PET-OMat-S (machine-learned potential) run on TiCrB [P-62m] finished: energy of formation = -0.45 eV per atom
DFT (PBEsol) run on AlBN2 [P3m1] finished: energy of formation = -1.06 eV per atom
DFT (PBE) run on Sc2AlN3 [Immm] finished: energy of formation = -1.58 eV per atom
DFT (LDA) run on RbAu2Br3 [Cmcm] (remark: doubtful: it includes the strain energy of another functional's geometry) finished: energy of formation = -0.67 eV per atom
DFT (PBE) run on Pb2ScNbO6 [P4/mmm] finished: energy of formation = -2.26 eV per atom
DFT (PBEsol) run on In2PbP2 [Cmcm] finished: energy of formation = 0.02 eV per atom
DFT (PBE) run on PtNi3AuZn3 [P-4m2] finished: energy of formation = -0.21 eV per atom
SevenNet-0 (machine-learned potential) run on WSi2C3 [P3m1] finished: energy of formation = 0.01 eV per atom
DFT (PBE) run on Zn2HfGeO6 [R3] finished: energy of formation = -2.07 eV per atom
DFT (LDA) run on PbSi5C3Ge3 [P3m1] (remark: doubtful: it includes the strain energy of another functional's geometry) finished: energy of formation = 0.50 eV per atom
DFT (r2SCAN) run on W4S4Se3Te [Pm] (remark: doubtful: it includes the strain energy of another functional's geometry) finished: energy of formation = -0.71 eV per atom
DFT (LDA) run on Co3Ni5Si3Ge [Pm] finished: energy of formation = -0.47 eV per atom
DFT (PBE) run on Ge2PbSiN4 [I-4] (remark: doubtful: it includes the strain energy of another functional's geometry) finished: energy of formation = 0.09 eV per atom
MACE-MPA-0+D3(BJ) (machine-learned potential) run on TiPtS4 [P2/m] finished: energy of formation = -0.83 eV per atom
SevenNet-0 (machine-learned potential) run on ScPb2BiO6 [Fm-3m] finished: energy of formation = -1.61 eV per atom
PET-OMat-S (machine-learned potential) run on CsAu2Br3 [Cmcm] finished: energy of formation = -0.72 eV per atom
MACE-MPA-0 (machine-learned potential) run on FeGa2Te4 [P-42m] finished: energy of formation = -0.21 eV per atom
PET-OMat-S (machine-learned potential) run on Fe5Co6Pt [Pmmm] finished: energy of formation = -0.06 eV per atom
rSCAN run on β-NbRu finished: energy of formation = -0.16 eV per atom
DFT (LDA) run on CoGa2Te4 [P-42m] (remark: doubtful: it includes the strain energy of another functional's geometry) finished: energy of formation = -0.07 eV per atom
DFT (LDA) run on CaFCl [P4/nmm] finished: energy of formation = -3.48 eV per atom
PBE+U run on Gd2Ru2Al [Cmce] finished: energy of formation = -0.40 eV per atom
rev-vdW-DF2 run on SnSiC2 [Pmm2] finished: energy of formation = 0.70 eV per atom
DFT (PBE) run on CSi3O8 [C2] (remark: doubtful: it includes the strain energy of another functional's geometry) finished: energy of formation = -2.18 eV per atom
PET-MAD-S 1.6 (machine-learned potential) run on Ag3SBr [R3] finished: energy of formation = -0.29 eV per atom
PBE+U run on CuCoMnF6 [P-31c] finished: energy of formation = -2.36 eV per atom
DFT (PBE) run on GeTe [P-6m2] finished: energy of formation = 0.09 eV per atom [measured: GeTe (R3m): formation enthalpy = -33.5 kJ/mol]
DFT (PBE) run on Cu2InScO4 [P-3m1] finished: energy of formation = -1.76 eV per atom
PET-OMAD-S+D3(BJ) (machine-learned potential) run on W2Mo2S7Se [Pm] finished: energy of formation = -1.01 eV per atom
DFT (r2SCAN) run on Ti2V2Si3Ge [Pm] finished: energy of formation = -0.53 eV per atom
PET-OMat-S (machine-learned potential) run on YNiPdAl3 [P63/mmc] finished: energy of formation = -0.73 eV per atom
SevenNet-l3i5 (machine-learned potential) run on ordered Hf0.5Ti0.5N [P-6m2] finished: energy of formation = -1.69 eV per atom